{"formula": "*SiF4 → *SiF3 + *F over Mo(111)", "xc": "harmonic transition-state theory on RPBE//rev-vdW-DF2", "remark": "DFT didn't follow the whole path", "log10 of the reverse rate constant in s⁻¹ at 300 °C, per site at unit coverages": -0.2, "log10 of the reactive sticking coefficient at 300 °C": -5.5}
{"formula": "SiHBr3* → SiBr3* + H* on the Si-terminated TaSi2(10-12) surface", "xc": "harmonic transition-state theory on RPBE//rev-vdW-DF2", "remark": "the saddle is mainly another motion than the bond's breaking", "log10 of the reverse rate constant in s⁻¹ at 300 °C, per site at unit coverages": 5.6, "log10 of the reactive sticking coefficient at 300 °C": -8.6}
{"formula": "dissociation step *Ir(C2H5)(CO)3 → *Ir(CO)3 + *C2H5 on the (111) facet of Ir", "xc": "harmonic transition-state theory on RPBE//rev-vdW-DF2", "remark": "the barrier may be far too high, as the path may not begin at the reactant's lowest pose", "log10 of the reverse rate constant in s⁻¹ at 300 °C, per site at unit coverages": -3.7}
{"formula": "the reaction SiH2Cl2* → SiHCl2* + H* on Si-terminated C54-TiSi2(111) precovered with 10.3 Cl per nm²", "case": "1.36 nm² cell", "xc": "harmonic transition-state theory on RPBE//rev-vdW-DF2", "remark": "the surface itself rearranges; the layer rearranges into a higher form than its reference, and a lower one may exist; an adsorbed state may be short-lived; the layer rearranges into a lower form than its reference; the layer has a lower arrangement that the search missed; counts from the reactant's rearranged layer; the top may be too high, as its layer is in a higher form than the reactant's; may include a further rebuilding of the surface", "log10 of the reverse rate constant in s⁻¹ at 300 °C, per site at unit coverages": -0.4}
{"formula": "the reaction Al(C2H5)3* + TiI4* → Al(C2H5)3I* + TiI3* on Al-terminated γ-TiAl(110)", "xc": "harmonic transition-state theory on RPBE//rev-vdW-DF2", "remark": "only an estimate, as no saddle converged", "log10 of the reverse rate constant in s⁻¹ at 300 °C, per site at unit coverages": 1.7}
{"formula": "surface reaction SiH3OC(CH3)(CHC(CH3)(O))_ads → acac_ads + SiH3_ads on Rh(211)", "case": "acac: acetylacetonate", "xc": "harmonic transition-state theory on optB88-vdW//rev-vdW-DF2", "remark": "the same calculation in rev-vdW-DF2 missed its lab check on barriers; a bond is so stretched that an adsorbate may be little more than its pieces; the path may rise further; it probably has a faster way to split; only an estimate, as no saddle converged; further bonds break past the saddle", "log10 of the reverse rate constant in s⁻¹ at 300 °C, per site at unit coverages": -2.1}
{"formula": "the reaction Pt(CH3)(CO)2* → Pt(CH3)(CO)* + CO* on Si-terminated PtSi(011) (axes b < a < c)", "xc": "harmonic transition-state theory on rev-vdW-DF2", "remark": "this method missed its lab check on barriers; a pose with a barely broken bond is lower", "log10 of the reverse rate constant in s⁻¹ at 300 °C, per site at unit coverages": 9.3}
{"formula": "surface reaction SiBr(ads) → Br(ads) + Si(ads) on Si-terminated t-MoSi2(112), t = tetragonal", "xc": "harmonic transition-state theory on rev-vdW-DF2", "remark": "this method missed its lab check on barriers", "log10 of the reverse rate constant in s⁻¹ at 300 °C, per site at unit coverages": 5.0}
{"formula": "reaction WBr5* + H* → WBr4* + HBr* on Si-terminated tetragonal WSi2(112)", "xc": "harmonic transition-state theory on RPBE//rev-vdW-DF2", "remark": "the surface itself rearranges", "log10 of the reverse rate constant in s⁻¹ at 300 °C, per site at unit coverages": 5.6}
{"formula": "surface reaction C4(star, ad) → CCC(ad) + C(ad) on the Si-terminated CoSi2(111) slab", "case": "star-C4: three bare carbon atoms around a fourth", "xc": "harmonic transition-state theory on r²SCAN+rVV10//rev-vdW-DF2", "remark": "the same calculation in rev-vdW-DF2 missed its lab check on barriers; the surface itself rearranges; a lower minimum than the products' lies just after the saddle", "log10 of the reverse rate constant in s⁻¹ at 300 °C, per site at unit coverages": 3.3}
{"formula": "the reaction HCOOH* → CHOH* + O* on Ru(0001) precovered with 5.9 CO per nm²", "case": "1.02 nm² cell", "xc": "harmonic transition-state theory on RPBE//rev-vdW-DF2", "remark": "an adsorbed state may be short-lived", "log10 of the reverse rate constant in s⁻¹ at 300 °C, per site at unit coverages": 3.2}
{"formula": "surface reaction CpAl(N(CH3)2)2(ads) → Al(N(CH3)2)2(ads) + Cp(ads) on Al/Co-terminated CoAl(110)", "xc": "harmonic transition-state theory on optB88-vdW//rev-vdW-DF2", "remark": "the same calculation in rev-vdW-DF2 missed its lab check on barriers", "log10 of the reverse rate constant in s⁻¹ at 300 °C, per site at unit coverages": 8.0, "log10 of the reactive sticking coefficient at 300 °C": 0.0}